First-principles data

We ran r²SCAN on SrSe<sub>2</sub> (I4/mcm, No. 140) and found that its magnetic moment per atom is 0.00 Bohr magnetons per atom.
We ran HSEsol on ordered Cs<sub>2</sub>SbI<sub>0.5</sub>Br<sub>0.5</sub>Cl<sub>5</sub> (Cmmm, No. 65) and found that its cell volume per atom is 33.3 Å³/atom.
When Ru<sub>2</sub>AgP<sub>3</sub> (Pm, No. 6) is calculated with r2SCAN+rVV10 (remark: the magnetic order is undecided), the highest magnetic moment on any atom is 0.25 μB, the volume magnetization μ<sub>0M</sub> is 0.00 T, the abs(P(E<sub>F</sub>)) is 1 % and the magnetic energy difference ΔE = E<sub>other</sub> − E<sub>FM</sub> (lowest-energy other order) is 3 meV per magnetic atom.
When Ba<sub>3</sub>Zn<sub>3</sub>N<sub>4</sub> (C2, No. 5) is calculated with r²SCAN, the ρ<sub>calc</sub> is 4.96 g cm⁻³, the decomposition energy ΔE<sub>d</sub> (compound minus competing phases) is 97 meV atom⁻¹ and the cohesive energy E<sub>c</sub> is 3.42 eV/atom.
When RaOs2O6 (P-1) is calculated with HSE, the calculated bandgap energy is 1.47 eV.
We ran r2SCAN+rVV10 on Nb2Te5 (Cmcm) and found that its cell volume per atom is 28.7 Å³/atom.
When Sr<sub>2</sub>Pb<sub>2</sub>MnFeTaWO<sub>12</sub> (Cc, No. 9) is calculated with r²SCAN, the ΔE<sub>f</sub> is -2.38 eV/atom.
When Ca<sub>3</sub>Y<sub>2</sub>Sb<sub>4</sub> (Cc, No. 9) is calculated with r²SCAN, the ΔE<sub>f</sub> is -1.29 eV/atom.
When NaSrAuHgAs2 (Pmma) (start: HSE06) is calculated with G0W0 from HSE06 with spin-orbit coupling, the energy margin of the topological classification (G0W0) is 0.52 eV, the E<sub>inv</sub> (G0W0, negative for inverted bands) is -0.52 eV and the lasting inversion energy E<sub>inv</sub> at the G_0W_0 level is -0.52 eV.
We ran HSE on Zn<sub>2</sub>SiSe<sub>4</sub> (I-4, No. 82) and found that its magnetic moment per atom is 0.00 Bohr magnetons per atom.
We ran r²SCAN on Tm5ZrMnCo9Si2 (R3m, no. 160) and found that its shear modulus μ is 54 GPa and its elastic modulus is 142 GPa.
We ran r2SCAN+rVV10 on Te2S (P31) and found that its magnetic moment per atom is 0.00 Bohr magnetons per atom.
When BiS (P-3m1, No. 164) is calculated with optB86b-vdW, the ΔE<sub>f</sub> is -0.33 eV/atom.
We ran GGA-PBEsol on Ir<sub>2</sub>MoGa (I4/mmm, No. 139) and found that its ΔE<sub>f</sub> is -0.22 eV/atom.
When DyCoGe (Pnma, No. 62) is calculated with r²SCAN, the cell volume per atom is 17.6 Å³/atom.
We ran HSE on Ca3Sc2O6 (R-3c) and found that its ΔE<sub>f</sub> is -3.22 eV/atom.
When CaCdVO<sub>3</sub>Te (P2<sub>1</sub>, No. 4) is calculated with r2SCAN+rVV10 (remark: the magnetic order is undecided), the magnetic moment per atom is 0.14 Bohr magnetons per atom.
We ran derived from evGW0 from r2SCAN and from G0W0 from r2SCAN on 8H-SiC and found that its evGW0 correction to the G0W0 band gap is 0.07 eV.
When SrZr<sub>2</sub>NbN<sub>5</sub> (Pnma, No. 62) is calculated with r²SCAN, the ΔE<sub>f</sub> is -1.53 eV/atom.
When Mn<sub>4</sub>AlSnGe (Cm, No. 8) is calculated with r²SCAN, the ρ<sub>calc</sub> is 6.52 g cm⁻³, the decomposition energy ΔE<sub>d</sub> (compound minus competing phases) is 81 meV atom⁻¹, the cohesive energy E<sub>c</sub> is 3.48 eV/atom and the electronic DOS g(E<sub>F</sub>) is 0.50 per eV per atom.
When a (011)-oriented surface of CoPd<sub>5</sub>Ge<sub>2</sub>Si (Amm2, No. 38) is calculated with r²SCAN, the specific surface energy is 1.38 J/m².
We ran r²SCAN on NiPd<sub>2</sub>Cu (I4/mmm, No. 139) and found that its ΔE<sub>f</sub> is -0.04 eV/atom.
When WTe (P6<sub>3</sub>/m, No. 176) is calculated with the learned potential PET-MAD, at its own relaxed structure and not DFT's, the MLIP-relaxed volume is 28.64 Å³/atom, the MLIP formation energy (MLIP-relaxed structures) is -0.067 eV/atom and the energy relative to competing phases from a machine-learning potential at its own optimized geometries is 29 meV atom⁻¹.
We ran r²SCAN on BaFe4O7 (P63/m) and found that its ΔE<sub>f</sub> is -1.98 eV/atom.